We ran ωB97X-D3(BJ) on the transition state of the gas-phase ligand exchange Ta((CH3)3CN)(N(CH3)2)3 + SiH2Cl2 → TaH((CH3)3CN)(N(CH3)2)2 + SiHCl2N(CH3)2 (singlet path) and found that its Ta-N distance (breaking bond) is 2.10 Å, its Mayer bond order of the breaking Ta–N bond is 0.71, its Si-H distance (breaking bond) is 1.48 Å, its Mayer bond order of the breaking Si–H bond is 0.86, its d(Ta–H) of the forming bond is 2.62 Å and its Mayer bond order (MBO) of the Ta–H bond being formed is 0.07.
When the protolytic ligand substitution of TaI5(g) with HN(CH3)2(g) that produces Ta(N(CH3)2)I4(g) and releases HI(g) is calculated with ωB97X-D3(BJ), the Ta–N internuclear separation for the new bond in the first-listed product is 1.90 Å, the Mayer bond order of the new Ta-N bond in the first product is 1.38, the Ta Hirshfeld charge (first product) is 0.45 e, the r(H–I) for the bond formed in the second product is 1.61 Å and the BO_Mayer(H–I) of the new bond in product 2 is 0.99.